At the Stillinger-Weber (force field) level, trigonal Hg5CdS3Se3 (P3m1, No. 156) shows a G_H of 23.31 GPa, a VRH-averaged elastic modulus E of 61.85 GPa, an elastic modulus C11 of 92.98 GPa, an elastic modulus C12 of 45.42 GPa, an elastic modulus C13 of 40.52 GPa and an elastic modulus C33 of 95.93 GPa.

According to PET-MAD-S 1.6 (machine-learned potential), CsCd4N2As (P4/mmm) has a G_H of 14.53 GPa, a VRH-averaged elastic modulus E of 39.10 GPa, an elastic modulus C11 of 107.6 GPa, an elastic modulus C12 of 24.58 GPa, an elastic modulus C13 of 15.92 GPa and an elastic modulus C33 of 64.68 GPa.